formula & symmetry & case & method & remark & result \\
\hline
trigonal ordered Mg0.5Zn0.5O & #156 & - & DFT-PBEsol & - & formation energy per atom -2.10 eV/atom \\
In6AsPO8 & P23 & - & DFT (LDA) & doubtful & electron effective mass m* 0.18 m_e \\
tetragonal CoNiSi4 & #123 & (001)-plane biaxial strain: +2%, cell clamped out of plane & GFN1-xTB (tight binding) & - & total energy per atom referenced to zero strain 9.053 meV per atom; mean biaxial stress (tension positive) 4.805 GPa \\
TiMo4Cr3N8 & P3m1 & -4.5% biaxial strain in the (0001) plane & DFT-r2SCAN & - & V/N 8.7 Å3/atom \\